Computed values

compound  space group  system  method  remark  result
Hf6B3N2  #12  -  GGA-PBEsol  -  volume 13.8 Å3/atom
MgZrPd2  -  (110) film, about 9 Å thick, with Ga for the outermost Mg  MS1  doubtful  density of states within about 0.2 eV of the Fermi energy 0.553 states/eV per atom
MnPt4PdAs  #123  Re(Mn) center, 1 in 4  MACE-MPA-0 (machine-learned potential)  -  energy of substitution 1.63 eV
LaYbS3  Cmcm  Ca substituting for La, 1 in 6  GGA-PBEsol  -  energy of substitution 1.70 eV
Y2GeAs  -  (010) film, about 11 Å thick (on the ordered crystal's own axes), with Lu for the outermost Y  HSE  -  calculated E_gap 0.00 eV
Cs2ThIBr5  #107  -  DSH  -  calculated E_gap 6.29 eV
KBPO4F  #9  neutral V(F) center, 48-atom cell  PBEsol+D3(BJ)  -  net spin magnetisation per cell 1 Bohr magnetons; highest spin magnetic moment among all atomic sites 0.655 Bohr magnetons
Ta7Mo  -  thin film exposing the (100) face, about 9 Å thick ({110} on the underlying cubic axes), with W for the outermost Mo  HSE  -  calculated E_gap 0.00 eV
AgPSe  #62  -  PET-MAD-S 1.6 (machine-learned potential)  -  volume 22.9 Å3/atom
TiBrCl  Cm  -  rev-vdW-DF2  doubtful: it relaxed to a cell whose proportions differ from the given one's by over 8%  volume 20.9 Å3/atom
RbAcIn2Br6  #146  Tl(In) center (site 1 of 2), 1 in 6  HSE  doubtful: it includes the strain energy of another functional's geometry  energy of substitution -0.49 eV
WMo2S5Te  #8  2D sheet, 2 layers  r2SCAN+D3(BJ)  -  me* 0.50 m₀